Calculated properties

According to RPBE, a (32-52) twin in hexagonal close-packed ruthenium (remark: the same calculation in r2SCAN missed its lab check) has an EGB of 1.861 J/m2.
According to r²SCAN, the Σ25 (430)[001] symmetric tilt grain boundary in fcc Au (remark: this method missed its lab check; may depend on the cell's size) has an EGB of 0.291 J/m2 and a ΔV/A of 0.26 Å.
At the RPBE level, the asymmetric 35.4° grain boundary (1 -4 1)/(-11 -4 5) (Σ27) in bcc Ta (remark: not checked against measurements) shows an EGB of 1.27 J/m2.
According to r²SCAN, the asymmetric 45.0° grain boundary (4 -4 1)/(-1 -14 10) (Σ99) in bcc Mo (remark: not checked against measurements) has an EGB of 2.23 J/m2.
According to PBEsol, the Σ25 (534)[11-2] symmetric tilt grain boundary in CsCl-type RhAl (remark: not checked against measurements) has an EGB of 1.585 J/m2.
According to PBEsol, the asymmetric 22.6° grain boundary (13 -11 3)/(7 13 -9) (Σ13) in fluorite CoSi2 (remark: not checked against measurements) has an EGB of 1.01 J/m2.
According to r²SCAN, the Σ11 (113)[1-10] symmetric tilt grain boundary in bcc W (remark: this method missed its lab check) has an EGB of 2.599 J/m2 and a ΔV/A of 0.32 Å.
At the PBEsol level, a (30-35) twin boundary in TaN with the WC structure (remark: not checked against measurements; a lower structure may exist) shows an EGB of 2.240 J/m2.
At the PBEsol level, hcp Ti (20-23)[1-210] symmetric tilt grain boundary (remark: the same calculation in r2SCAN missed its lab check) shows an EGB of 0.635 J/m2.
At the r²SCAN level, the asymmetric 61.9° grain boundary (1 -5 5)/(-7 -1 1) (Σ17) in fluorite PtAl2 (remark: not checked against measurements; may depend on the cell's size) shows an EGB of 0.79 J/m2.
According to r²SCAN, the (201)[010] symmetric tilt grain boundary in θ-CuAl2 (remark: not checked against measurements; may include another fault beside the boundary) has an EGB of 0.226 J/m2 and a ΔV/A of -0.03 Å.
According to PBEsol, the asymmetric 61.9° grain boundary (1 -5 5)/(-7 -1 1) (Σ17) in bcc Nb (remark: not checked against measurements; may depend on the cell's size) has an EGB of 1.13 J/m2.
According to PBEsol, the Σ13 (431)[-111] symmetric tilt grain boundary in L12 Al3Sc (remark: not checked against measurements) has an EGB of 1.114 J/m2.
At the r²SCAN level, the Σ3 (112)[1-10] symmetric tilt grain boundary in rock-salt TiC (remark: not checked against measurements) shows an EGB of 2.003 J/m2 and a ΔV/A of -0.01 Å.
At the RPBE level, the Σ53 (6-41)[11-2] symmetric tilt grain boundary in fcc Ir (remark: the same calculation in r2SCAN missed its lab check) shows an EGB of 1.661 J/m2.
According to r²SCAN, the Σ13 (320)[001] symmetric tilt grain boundary in rock-salt TaC (remark: not checked against measurements) has an EGB of 2.138 J/m2 and a ΔV/A of 0.52 Å.
According to r²SCAN, the asymmetric 90° grain boundary (0 0 -1)/(2 -1 0) in D022 Al3Ti (remark: not checked against measurements) has an EGB of 1.41 J/m2.
According to r²SCAN, the rutile TiO2 (301)[010] symmetric tilt grain boundary (remark: not checked against measurements; may depend on the cell's size) has an EGB of 0.169 J/m2 and a ΔV/A of 0.14 Å.
According to RPBE, the asymmetric 56° (-1 1 -10)/(1 0 1) GB in C11b-MoSi2 (remark: not checked against measurements) has an EGB of 2.2 J/m2.
At the PBEsol level, the Σ43 (335)[1-10] symmetric tilt grain boundary in CsCl-type IrAl (remark: not checked against measurements) shows an EGB of 1.405 J/m2.
According to r²SCAN, the Σ77 (645)[11-2] symmetric tilt grain boundary in CsCl-type RuAl (remark: not checked against measurements) has an EGB of 1.536 J/m2 and a ΔV/A of 0.31 Å.
According to r²SCAN, the Σ7 (111) twist grain boundary in fcc Al (remark: this method missed its lab check) has an EGB of 0.322 J/m2 and a ΔV/A of 0.17 Å.
According to RPBE, a (50-51) twin boundary in MoP with the WC structure (remark: not checked against measurements; a lower structure may exist; may depend on the cell's size) has an EGB of 1.314 J/m2.
According to RPBE, the Σ3 (11 11 -7)/(-1 -1 17)[1-10] asymmetric tilt grain boundary in fcc Cu (remark: the same calculation in r2SCAN missed its lab check) has an EGB of 0.522 J/m2.